## CaMgHf2P4 [P4/mmm], Au substituting for Mg, 1 in 8
PBE results
remark: doubtful
substitution energy: 1.83 eV

## W3GeSi5 [Cm], In substituting for Si (site 5 of 5), 1 in 15
PBE results
substitution energy: 2.17 eV

## AlGa₂InO₆ [Cm], Co at the Ga position (site 1 of 2), substituted fraction x = 1/6
PBEsol results
substitution energy: 3.36 eV

## Ni₂Ge (dinickel germanide) [P6₃/mmc], Si at the Ge position, substituted fraction x = 1/12
PBEsol results
substitution energy: -0.69 eV

## rock-salt titanium mononitride, C at the N position, substituted fraction x = 1/16
PBEsol results
substitution energy: 1.79 eV

## CrB [Cmcm], C substituting for B, 1 in 12
PBEsol results
substitution energy: 1.45 eV

## F₂NbS [P4/mmm], Sc at the Nb position, substituted fraction x = 1/8
PBEsol results
substitution energy: -3.56 eV

## TaS₂ (tantalum(IV) sulfide), Fe at the Ta position in a sheet, substituted fraction x = 1/12
PBE results
remark: doubtful: it includes the strain energy of another functional's geometry
substitution energy: 1.85 eV

## SiO₂ (silicon dioxide) [P1], B at the Si position (site 2 of 4), substituted fraction x = 1/8
PBEsol results
substitution energy: 4.31 eV

## Mg₃S₅SeZn₃ [P3m1], Sb at the Zn position (site 1 of 3), substituted fraction x = 1/12
PET-OMat-S+D3(BJ) (machine-learned potential) results
substitution energy: 2.91 eV

## L10 CuNi, Al at the Ni position, substituted fraction x = 1/16
r2SCAN+rVV10 results
substitution energy: -1.68 eV

## As₂Ga₃Sb [P3m1], S at the Sb position (site 2 of 2), substituted fraction x = 1/6
PET-MAD-S 1.6 (machine-learned potential) results
substitution energy: -0.58 eV

## N₂TiZr [Pm], Mo at the Ti position (site 1 of 3), substituted fraction x = 1/6
PET-OMat-S (machine-learned potential) results
substitution energy: 2.75 eV

## GeN₈Si₅ [I-4], Bi at the Si position (site 2 of 2), substituted fraction x = 1/20
PBE+D3 results
remark: doubtful: it includes the strain energy of another functional's geometry
substitution energy: 6.40 eV

## O₉Pb₃Ti₂Zr [Pmm2], Cu at the Pb position (site 2 of 2), substituted fraction x = 1/6
LDA results
remark: doubtful: it includes the strain energy of another functional's geometry
substitution energy: 2.33 eV

## As₂Cd₂Eu [P-3m1], Ba at the Eu position, substituted fraction x = 1/6
r2SCAN results
remark: doubtful: it includes the strain energy of another functional's geometry
substitution energy: 0.06 eV

## MoS₂Te₂W [P3m1], Sc at the W position, substituted fraction x = 1/4
PBE+D3(BJ) results
substitution energy: -1.00 eV

## cubic Laves phase HfW₂, Y at the Hf position, substituted fraction x = 1/8
PET-OMat-S (machine-learned potential) results
substitution energy: 1.06 eV

## HfSSe [P-6m2], Te substituting for Se, 1 in 8
PBE+D3(BJ) results
substitution energy: 0.80 eV

## AgAs₂CeZn [P3m1], Al at the Zn position, substituted fraction x = 1/6
PET-OMat-S (machine-learned potential) results
substitution energy: 0.25 eV

## Ga₂NP [P-4m2], S at the N position, substituted fraction x = 1/8
MS2 results
remark: doubtful: it includes the strain energy of another functional's geometry
substitution energy: -1.24 eV

## MoC (molybdenum monocarbide) [P6₃/mmc], Sn at the Mo position, substituted fraction x = 1/18
PBE results
remark: doubtful: it includes the strain energy of another functional's geometry
substitution energy: 4.75 eV

## alpha-Si3N4 [P31c], S substituting for N (site 4 of 4), 1 in 16
rev-vdW-DF2 results
remark: doubtful: it includes the strain energy of another functional's geometry
substitution energy: 4.66 eV

## K2PdCl4 [P4/mmm], Sr substituting for K, 1 in 8
r2SCAN results
substitution energy: -1.93 eV

## Hf₂CH [R-3m], P at the C position, substituted fraction x = 1/7
PBEsol results
substitution energy: 0.46 eV

## Ag₃BiIn₂O₆ [C2/m], Sn at the In position, substituted fraction x = 1/6
PBEsol results
substitution energy: 0.83 eV

## MoSeS (molybdenum sulfoselenide) [C2/m], Cl at the S position (site 2 of 2), substituted fraction x = 1/8
LDA results
substitution energy: 1.11 eV

## CuSi₂Zr [P4/nmm], As at the Si position (4-fold site), substituted fraction x = 1/16
PBEsol results
substitution energy: -0.45 eV

## CsCaH₃ (caesium calcium hydride) [R-3m], Y at the Ca position, -1% biaxial strain in the (111) plane (indexed on the ordered cell), 1 in 7
AM05 results
remark: doubtful: it includes the strain energy of another functional's geometry
substitution energy: 0.86 eV

## C₅Si [P3m1], As at the C position (site 5 of 5), +0.75% biaxial strain in the (0001) plane (cubic {111}), 1 in 45 substituted
PBE+D3(BJ) results
remark: doubtful: it includes the strain energy of another functional's geometry
substitution energy: 4.14 eV

## MoO₆W [P4mm], Nb at the Mo position, substituted fraction x = 1/4
PW91 results
substitution energy: -0.96 eV

## S₃SeSnTi [P3m1], N at the S position (site 1 of 3), (0001)-oriented, in-plane biaxial strain of +1.6%, 1 of 12 sites doped
r2SCAN+rVV10 results
remark: doubtful: it includes the strain energy of another functional's geometry
substitution energy: 2.90 eV